Computed values

Calculations on S on C's site next to Si on C's site in C [Fd-3m] (charge -1, spin 1/2, about Cs symmetry) with r²SCAN on HSE06 geometries yield a net spin on all the C atoms of 0.75 electrons, a net spin on all the S atoms of 0.24 electrons and a net spin on all the Si atoms of 0.01 electrons.